DFT results

formula, symmetry, system, functional, remark, result
Ga5P4As, R3m, -, PET-OMat-S (machine-learned potential), -, lowest optical phonon frequency at Γ (imaginary shown as negative) 50.79 1/cm
rhombohedral ordered SnS₀.₅Se₀.₅, R3̄m, "-3% (101̄0) biaxial strain, out-of-plane dimension fixed", DFT (LDA), -, lowest optical phonon frequency at Γ (imaginary shown as negative) 48.80 1/cm
Al3GaO6, Cm, -3% biaxial strain in the (010) plane, DFT-r2SCAN, -, lowest optical phonon frequency at Γ (imaginary shown as negative) 164.4 1/cm
half-Heusler TiNiSn, F-43m, -, PET-OMat-S+D3(BJ) (machine-learned potential), -, lowest optical phonon frequency at Γ (imaginary shown as negative) 230.2 1/cm
ordered In₀.₅Ga₀.₅Te, -, two-dimensional (2D) nanosheet, PET-OMAD-S+D3(BJ) (machine-learned potential), -, lowest optical phonon frequency at Γ (imaginary shown as negative) 32.37 1/cm
Cr2Tl, I4/mmm, "+1.5% uniaxial strain along [001], other dimensions held", DFT (LDA), -, lowest optical phonon frequency at Γ (imaginary shown as negative) 115.0 1/cm
cubic Ag-Au-In compound AgAu₂In, F4̄3m, -, MACE-MPA-0 (machine-learned potential), -, lowest optical phonon frequency at Γ (imaginary shown as negative) 79.17 1/cm
trigonal ordered Ga₀.₅In₀.₅Sb, P3m1, -, DFT (LDA), -, lowest optical phonon frequency at Γ (imaginary shown as negative) 32.26 1/cm
orthorhombic scandium orthoniobate (ScNbO₄), Cmmm, uniaxial strain ε = +1.5% along [100], MACE-MPA-0 (machine-learned potential), -, lowest optical phonon frequency at Γ (imaginary shown as negative) -128.7 1/cm
InAlN2, P3m1, at 4.5 GPa, DFT-PBEsol, -, lowest optical phonon frequency at Γ (imaginary shown as negative) 139.1 1/cm
orthorhombic ordered Ge₀.₅Si₀.₅O₂, Cmmm, uniaxial strain ε = -2% along [100], DFT-PBEsol, -, lowest optical phonon frequency at Γ (imaginary shown as negative) 174.7 1/cm; mean clamped-ion dielectric constant 3.870
ScAsSe₂Te, -, two-dimensional (2D) nanosheet, SevenNet-0 (machine-learned potential), -, lowest optical phonon frequency at Γ (imaginary shown as negative) 30.35 1/cm
GaAlPSb, R3m, -, DFT-PBEsol, -, lowest optical phonon frequency at Γ (imaginary shown as negative) 66.29 1/cm
2H beta-gallium monoselenide, -, external pressure of 1 GPa, PET-OMAD-S+D3(BJ) (machine-learned potential), -, lowest optical phonon frequency at Γ (imaginary shown as negative) 26.40 1/cm
scheelite-type strontium tungsten oxide, -, external pressure of 8 GPa, DFT-r2SCAN, -, lowest optical phonon frequency at Γ (imaginary shown as negative) 69.55 1/cm
TiMoN, R3m, -, PET-OMAD-S (machine-learned potential), -, lowest optical phonon frequency at Γ (imaginary shown as negative) 187.9 1/cm
tetragonal strontium dioxide (SrO₂), I4/mmm, with the lattice vectors of SrN₂, DFT-PBE, -, lowest optical phonon frequency at Γ (imaginary shown as negative) -219.2 1/cm
monoclinic LuGaAl₂O₆ (lutetium gallium aluminum oxide), C2/m, -, SevenNet-0+D3(BJ) (machine-learned potential), -, lowest optical phonon frequency at Γ (imaginary shown as negative) 97.21 1/cm
trigonal CrWN₂ (chromium tungsten nitride), P3̄m1, -, DFT-PBEsol, doubtful, lowest optical phonon frequency at Γ (imaginary shown as negative) 171.9 1/cm
tetragonal lutetium orthoniobate (LuNbO₄), P4̄m2, -, SevenNet-0 (machine-learned potential), -, lowest optical phonon frequency at Γ (imaginary shown as negative) -121.7 1/cm
HfZrSe4, C2/m, -, PBE+D3(BJ), -, lowest optical phonon frequency at Γ (imaginary shown as negative) 58.87 1/cm
Ga4As3Bi, Pmm2, -, CHGNet 0.3.0 (machine-learned potential), -, lowest optical phonon frequency at Γ (imaginary shown as negative) 31.03 1/cm
trigonal ordered AlAs₀.₅Sb₀.₅, P3m1, +4.5% axial strain along [11̄00] at fixed cross-section, PET-OMat-S (machine-learned potential), -, lowest optical phonon frequency at Γ (imaginary shown as negative) 59.20 1/cm
rhombohedral ordered CdS₀.₆Se₀.₄, R3m, +1% (0001) biaxial strain, PET-OMAD-S+D3(BJ) (machine-learned potential), -, lowest optical phonon frequency at Γ (imaginary shown as negative) 22.36 1/cm